Compound & Symmetry & Case & Functional & Result \\
\hline
CdAs$_2$ & I4$_1$22 & uniaxial strain ∥ [110]: -0.75% & DFT-LDA & strain-induced change in total energy 0.280 meV atom⁻¹; uniaxial stress (+ tensile, − compressive) -0.493 GPa \\
chalcopyrite ZnSnAs$_2$ & - & uniaxial [001] strain of -2.4%, laterally clamped & PET-OMat-S+D3(BJ) (machine-learned potential) & strain-induced change in total energy 3.816 meV atom⁻¹; uniaxial stress (+ tensile, − compressive) -2.061 GPa \\
SnGe5N8 & F-43m & +0.8% biaxial strain in the (001) plane & r2SCAN+SOC & strain-induced change in total energy 1.434 meV atom⁻¹; average in-plane stress (tensile positive) 2.713 GPa \\
zincblende HgSe & F-43m & uniaxial [111] strain of -1.5%, laterally clamped & DFT (r2SCAN) & strain-induced change in total energy 1.601 meV atom⁻¹; uniaxial stress (+ tensile, − compressive) -1.173 GPa \\
YTlSe$_2$ & P6$_3$/mmc & +2% (0001) biaxial strain, out-of-plane dimension fixed & DFT (r2SCAN) & strain-induced change in total energy 7.096 meV atom⁻¹; average in-plane stress (tensile positive) 1.877 GPa \\
BN & Fmm2 & +2.25% shear strain between [001] and [100] & DFT-LDA & strain-induced change in total energy 4.827 meV atom⁻¹; τ 7.842 GPa \\
rock-salt LaO & Fm-3m & +3% biaxial strain in the (001) plane, other dimensions held & CHGNet 0.3.0 (machine-learned potential) & strain-induced change in total energy 30.83 meV atom⁻¹; average in-plane stress (tensile positive) 8.625 GPa \\
Mg$_5$S$_4$Te & I-4m2 & +2.25% (001) biaxial strain, out-of-plane dimension fixed & DFT-LDA & strain-induced change in total energy 8.802 meV atom⁻¹; average in-plane stress (tensile positive) 2.468 GPa \\
Mg$_3$BN$_3$ & P4/mmm & uniaxial strain ∥ [001]: -1% & vdW-DF3-opt1 & strain-induced change in total energy 0.985 meV atom⁻¹; uniaxial stress (+ tensile, − compressive) -2.590 GPa \\
beta-NaFeO2-type MgSiN$_2$ & - & +1.6% (001) biaxial strain, out-of-plane dimension fixed & DFT (PBEsol) & strain-induced change in total energy 7.424 meV atom⁻¹; average in-plane stress (tensile positive) 6.732 GPa \\
alpha-SnSe & Pnma & sheared by +6.75% between the [010] and [100] axes & rVV10 & strain-induced change in total energy 3.330 meV atom⁻¹; τ 0.558 GPa \\
SnSi$_6$C & P-42m & +2.4% (001) biaxial strain, out-of-plane dimension fixed & DFT (PBEsol) & strain-induced change in total energy 14.02 meV atom⁻¹; average in-plane stress (tensile positive) 4.885 GPa \\